Computed values

At the DFT-LDA level, a (110)-oriented surface of Al2 Se1 Si1 [I-42d] (slab thickness = 4.0 Å) shows a calculated lowest direct bandgap of 1.437 eV. According to HISS+SOC, ordered Mg$_{0.5}$Cd$_{0.5}$Se [Cm] has a calculated lowest direct bandgap of 2.706 eV.